{"formula": "(112̄0) AcGaF₆ surface", "sg": "R3̄m", "case": "10.7 Å slab", "xc": "GAM", "valence band maximum below the vacuum level [eV]": 8.96}
{"formula": "LaFAt₂", "sg": "R3m", "case": "ultrathin sheet, 2-layer-thick film", "xc": "rVV10", "remark": "doubtful: the result may have an error that comes from the set-up or the analysis", "valence band maximum below the vacuum level [eV]": 5.79}
{"formula": "(100) Ba₂SnBi₂ surface", "sg": "Cmc2₁", "case": "7.0 Å slab", "xc": "HISS", "remark": "doubtful", "valence band maximum below the vacuum level [eV]": 3.07}
{"formula": "(112̄0) MgCdSSe surface", "sg": "P3m1", "case": "10.4 Å slab", "xc": "DFT-r2SCAN", "valence band maximum below the vacuum level [eV]": 6.43}
{"formula": "lithium hexachloroiridate(IV)", "sg": "R3̄", "case": "ultrathin sheet, 1L", "xc": "DFT-HSE06", "valence band maximum below the vacuum level [eV]": 7.97}
{"formula": "(112̄0) Ca₂TeCl₂ surface", "sg": "P3̄m1", "case": "9.0 Å slab", "xc": "DFT-PBEsol", "valence band maximum below the vacuum level [eV]": 4.79}
{"formula": "Bi₂O₂BrI", "sg": "P4mm", "case": "ultrathin sheet, 1L", "xc": "PBEsol+D3(BJ)", "remark": "doubtful", "valence band maximum below the vacuum level [eV]": 6.44}
{"formula": "(010) CaMg₂S₃ surface", "sg": "Immm", "case": "13.5 Å slab", "xc": "DFT-HSE06", "valence band maximum below the vacuum level [eV]": 5.80}
{"formula": "PtOF₂", "sg": "Pca2₁", "case": "ultrathin sheet, 1L", "xc": "GAM", "valence band maximum below the vacuum level [eV]": 8.97}
{"formula": "(001) ScIrO₄ surface", "sg": "P2₁/c", "case": "7.0 Å slab", "xc": "DFT-HSE06", "valence band maximum below the vacuum level [eV]": 6.43}
{"formula": "(112̄0) K₂AgAuTe₂ surface", "sg": "P6̄m2", "case": "9.4 Å slab", "xc": "BEEF-vdW", "valence band maximum below the vacuum level [eV]": 4.77}
{"formula": "(100) Pb₄CdS₅ surface", "sg": "Immm", "case": "8.2 Å slab", "xc": "DFT-HSE06", "remark": "doubtful: the cells may differ in a second way, such as a distortion that only some of them made, so their differences needn't come from the stated change", "valence band maximum below the vacuum level [eV]": 5.09}
{"formula": "sodium antimony disulfide", "case": "film with its surfaces parallel to the (001) planes, around 11 angstroms thick, outermost sodium swapped out for lithium", "xc": "optB88-vdW", "valence band maximum below the vacuum level [eV]": 5.11}
{"formula": "CaPb₂Br₆", "case": "ultrathin sheet", "xc": "DFT-PBEsol", "valence band maximum below the vacuum level [eV]": 6.93}
{"formula": "(010) lead dioxide surface", "sg": "Pnnm", "case": "12.5 Å slab", "xc": "DFT-PBEsol", "valence band maximum below the vacuum level [eV]": 7.67}
{"formula": "Pb5Se4Te", "sg": "I4/mmm", "case": "(100) surface, 8.7 Å film", "xc": "HISS", "valence band maximum below the vacuum level [eV]": 5.08}
{"formula": "WMo2S6", "sg": "Cm", "case": "sheet, 4 layers", "xc": "mBEEF", "remark": "doubtful", "valence band maximum below the vacuum level [eV]": 5.78}
{"formula": "(112̄0) Zn₄SSe₃ surface", "sg": "P3m1", "case": "5.9 Å slab", "xc": "HISS", "valence band maximum below the vacuum level [eV]": 6.92}
{"formula": "InSiTe₃", "case": "neutral missing Te atom (VTe) in a sheet, 30 atoms per supercell", "xc": "HSEsol", "remark": "doubtful: the step to a band edge, which was taken from another method's bands, may not hold here", "valence band maximum below the vacuum level [eV]": 5.64}
{"formula": "(100) RbLi₂F₃ surface", "sg": "Immm", "case": "5.8 Å slab", "xc": "HISS", "valence band maximum below the vacuum level [eV]": 9.09}
{"formula": "(101) α-cristobalite germania surface", "case": "4.1 Å slab", "xc": "DFT (LDA)", "valence band maximum below the vacuum level [eV]": 8.54}
{"formula": "Ga2BN3", "sg": "Imm2", "case": "(100) surface, 4.4 Å film", "xc": "DFT-r2SCAN", "valence band maximum below the vacuum level [eV]": 5.54}
{"formula": "FePb₂C₆N₆", "sg": "P3̄", "case": "ultrathin sheet, 1L", "xc": "rVV10", "valence band maximum below the vacuum level [eV]": 4.46}
{"formula": "(101̄0) CdSn₃Se₄ surface", "sg": "R3̄m", "case": "6.0 Å slab", "xc": "DFT-HSE06", "valence band maximum below the vacuum level [eV]": 4.92}
{"formula": "(100) In₂GaAl₂As₅ surface", "sg": "C2", "case": "13.9 Å slab", "xc": "DFT-HSE06", "valence band maximum below the vacuum level [eV]": 4.98}
{"formula": "Sn3TeSeS4", "case": "sheet", "xc": "HSE03", "remark": "doubtful", "valence band maximum below the vacuum level [eV]": 6.47}
{"formula": "scheelite LuNbO4", "sg": "I41/a", "case": "(001) surface, 10.7 Å film", "xc": "rev-vdW-DF2", "valence band maximum below the vacuum level [eV]": 7.53}
{"formula": "HgZn2SSe2", "sg": "Cm", "case": "(010) surface, 8.0 Å film", "xc": "HISS", "valence band maximum below the vacuum level [eV]": 6.59}
{"formula": "Sb₂SSeTe", "sg": "C2/m", "case": "ultrathin sheet, 2-layer-thick film", "xc": "DFT (LDA)", "valence band maximum below the vacuum level [eV]": 5.05}
{"formula": "InSbSe₃", "case": "ultrathin sheet", "xc": "r2SCAN+D4", "remark": "doubtful", "valence band maximum below the vacuum level [eV]": 5.46}
{"formula": "TlCdSbBr6", "sg": "P312", "case": "(11-20) surface, 3.6 Å film", "xc": "DFT-HSE06", "valence band maximum below the vacuum level [eV]": 6.85}
{"formula": "gallium(III) sulfide", "case": "ultrathin sheet", "xc": "DFT-PBEsol", "valence band maximum below the vacuum level [eV]": 6.59}